DFT results

AsLi2PZn2 (space group P-4m2, tetragonal); HSEsol (remark: doubtful: it includes the strain energy of another functional's geometry); LiZnP–LiZnAs mixing energy (F-43m endmembers as reference) 3.499 meV per atom